DFT results

## Li2MoTe4 (I-42m), at 1 GPa
r²SCAN+rVV10 results
lattice constant a: 6.347 Å
lattice parameter c: 10.66 Å
calculated density: 4.798 g/cm³
mean nearest-neighbour (NN) spacing: 2.589 Å
minimum first-shell distance around Mo: 2.536 Å
longest center-to-vertex distance in the Mo coordination polyhedron: 2.536 Å

## monoclinic Zn3Sb2 (C2/m), (010)-plane biaxial strain: +1.2%
LDA results
volume: 23.5 Å³ per atom

## TaWMo4RuIr (Pmm2)
MACE-MPA-0 (machine-learned potential) results
E_f: -0.08 eV per atom

## tetragonal Hg4Cu3 (I4/mmm)
optB88-vdW results
remark: doubtful: it relaxed to a cell whose proportions differ from the given one's by over 8%
density of states within about 0.2 eV of the Fermi energy: 0.244 states/eV per atom

## orthorhombic GdScCu4 (Pnnm)
SevenNet-l3i5 (machine-learned potential) results
shear modulus (VRH average): 18.26 GPa
VRH Young's modulus: 51.26 GPa
highest Gamma-point phonon wavenumber of the calculated cell: 207.4 cm⁻¹
ΔE vs. Pmna order: 2.042 meV atom⁻¹
Poisson's ratio (Hill): 0.404
longitudinal wave velocity of the polycrystalline aggregate: 3.891 km/s

## tetragonal Sc4Pt3Zn (P4/mmm), (001)-plane biaxial strain: -1.6%
r2SCAN results
lattice constant a: 3.282 Å
lattice parameter c: 13.11 Å
calculated density: 9.768 g/cm³
mean nearest-neighbour (NN) spacing: 2.829 Å
minimum first-shell distance around Sc: 2.816 Å
longest center-to-vertex distance in the Sc coordination polyhedron: 3.374 Å

## Mg5PrLu2 (I4/mmm)
PBEsol results
volume: 25.0 Å³ per atom

## rhombohedral In2CoNiSn2 (R3m), (11-20)-plane biaxial strain: +1.6%
SCAN results
density of states within about 0.2 eV of the Fermi energy: 0.562 states/eV per atom

## VNi3Se4 (P-43m)
PBEsol results
volume: 18.9 Å³ per atom

## Ti8CdCu3 (C2/m), +2.4% uniaxial strain along [001]
HLE17 results
density of states within about 0.4 eV of the Fermi energy: 1.207 states/eV per atom

## hexagonal SrCu (P63/mmc)
vdW-DF-cx results
E_f: -0.02 eV per atom

## cubic Ir7Sn (Fm-3m), +2.4% uniaxial strain parallel to [110]
HSE06 results
density of states within about 0.2 eV of the Fermi energy: 0.515 states/eV per atom